Calculated properties

Si (space group Fd-3m), interstitial K at the 30° Shockley partial, Burgers vector 1/6⟨112⟩, line along ⟨110⟩, glide plane (111), core structure: glide set, with its core atoms paired along the line, one defect per 15.4 Å of line by r2SCAN → nearest-neighbor distance of K at the dislocation core, charge state +1 2.79 Å, Löwdin Q(K), core site, charge state +1 0.83 e, distance of the lowest-energy site from the dislocation core centre, charge state +1 0.2 Å, excess Voronoi volume of its most stable site in the clean dislocation core, for charge state +1 3.2 %